DFT results

When HfZrO4 in I41/a (+1.5% uniaxial strain along [001], other dimensions held) is calculated with SevenNet-l3i5 (machine-learned potential), the total energy per atom referenced to zero strain is 1.888 meV per atom and the stress along the uniaxial loading direction (positive for tension) is 3.387 GPa.